## Cd4HgSTe4 [Cm]
r2SCAN meta-GGA results
mean distance between the Hg site and its first-shell neighbors: 2.617 Å

## Hg4Zn2La3 [C2/m]
GGA-PBEsol results
mean distance between the Hg site and its first-shell neighbors: 3.097 Å

## Hg8Te3Se5 [Cm]
rVV10 results
mean distance between the Hg site and its first-shell neighbors: 3.008 Å

## BaHg4Sb2 [C2/m]
GGA-PBEsol results
mean distance between the Hg site and its first-shell neighbors: 3.065 Å